1. NiB3 (P-1): DFT-r2SCAN cell volume per atom 7.9 Å³/atom
2. ZrNbWN$_{5}$ (P2$_{1}$): DFT-r2SCAN cell volume per atom 13.2 Å³/atom
3. Cu2Se3 (Cmc21): r²SCAN+rVV10 cell volume per atom 19.9 Å³/atom
4. BaSiBi$_{2}$ (P2$_{1}$): DFT-r2SCAN cell volume per atom 34.8 Å³/atom
5. LaYAl2O6 (R32): DFT-r2SCAN cell volume per atom 10.6 Å³/atom
6. GeO (P2$_{1}$/c): r²SCAN+rVV10 cell volume per atom 15.3 Å³/atom
7. HfMnSi (Pnma): DFT-r2SCAN cell volume per atom 15.6 Å³/atom
8. ScZrTa3WC4 (R3m): DFT-r2SCAN cell volume per atom 13.1 Å³/atom